Calculated properties

1. monoclinic Pb2HgO2I2 [C2/m, monoclinic], absolute temperature 600 K: r²SCAN+rVV10 phonon frequency at which cumulative κ_lat reaches 50% of the total 34 1/cm, phonon frequency at which cumulative κ_lat reaches 90% of the total 95 1/cm
2. rhombohedral Rb4CaBr6 [R-3c, rhombohedral], absolute temperature 300 K: r²SCAN+rVV10 phonon frequency at which cumulative κ_lat reaches 50% of the total 25 1/cm, phonon frequency at which cumulative κ_lat reaches 90% of the total 78 1/cm
3. stannite-type CuZn2GaSe4, absolute temperature 300 K: r2SCAN phonon frequency at which cumulative κ_lat reaches 50% of the total 37 1/cm, phonon frequency at which cumulative κ_lat reaches 90% of the total 82 1/cm
4. Ca3PI3 [I4132], at 600 K: r²SCAN+rVV10 phonon frequency at which cumulative κ_lat reaches 50% of the total 27 1/cm, phonon frequency at which cumulative κ_lat reaches 90% of the total 59 1/cm
5. monoclinic ZrTiS6 [Pm, monoclinic], absolute temperature 600 K: r²SCAN+rVV10 phonon frequency at which cumulative κ_lat reaches 50% of the total 58 1/cm, phonon frequency at which cumulative κ_lat reaches 90% of the total 156 1/cm
6. monoclinic AgSn2As3 [Cc, monoclinic], absolute temperature 600 K: r²SCAN+rVV10 phonon frequency at which cumulative κ_lat reaches 50% of the total 24 1/cm, phonon frequency at which cumulative κ_lat reaches 90% of the total 81 1/cm
7. triclinic Y4Zr3O12 [P1, triclinic], absolute temperature 600 K: r2SCAN phonon frequency at which cumulative κ_lat reaches 50% of the total 59 1/cm, phonon frequency at which cumulative κ_lat reaches 90% of the total 211 1/cm
8. Ag2Cu2TeO6 [C2/m], at 300 K: r2SCAN phonon frequency at which cumulative κ_lat reaches 50% of the total 71 1/cm, phonon frequency at which cumulative κ_lat reaches 90% of the total 219 1/cm
9. rhombohedral dysprosium oxide fluoride, absolute temperature 300 K: r2SCAN phonon frequency at which cumulative κ_lat reaches 50% of the total 69 1/cm, phonon frequency at which cumulative κ_lat reaches 90% of the total 187 1/cm
10. BaV4O9 [P2/c], at 300 K: r²SCAN+U phonon frequency at which cumulative κ_lat reaches 50% of the total 54 1/cm, phonon frequency at which cumulative κ_lat reaches 90% of the total 215 1/cm
11. cubic magnesium dioxide [Pa-3, cubic], absolute temperature 600 K: r2SCAN phonon frequency at which cumulative κ_lat reaches 50% of the total 173 1/cm, phonon frequency at which cumulative κ_lat reaches 90% of the total 350 1/cm
12. rhombohedral SrCaO2 [R-3m, rhombohedral], absolute temperature 300 K: r2SCAN phonon frequency at which cumulative κ_lat reaches 50% of the total 85 1/cm, phonon frequency at which cumulative κ_lat reaches 90% of the total 236 1/cm